Computed values

| Compound | Space group | System | Method | Remark | Result |
|---|---|---|---|---|---|
| YSc2GaN4 | P4/mmm | -0.75% biaxial strain in the (001) plane | DFT (PBE) | - | strain energy Es 1.404 meV atom⁻¹; average in-plane normal stress (+ tensile, − compressive) -2.384 GPa |
| TiVGeSi3 | C2 | -3.6% uniaxial strain along [100], other dimensions held | DFT (PBE) | doubtful | strain energy Es 19.93 meV atom⁻¹ |